DFT results

When ZnCd₂F₂Br₄ [I4/mmm] is calculated with r²SCAN (remark: doubtful: it includes the strain energy of another functional's geometry), the heat of formation is -1.42 eV/atom.

We ran GGA-PBEsol on SrPbZrNbO₆ [P2/m] and found that its density is 7.142 g/cm^3, its mean nearest-neighbor separation is 2.148 Å, its unit cell dimension a is 5.668 Å, its unit cell dimension b is 4.122 Å, its lattice constant c is 5.721 Å and its conventional unit cell angle β is 90.43 degrees.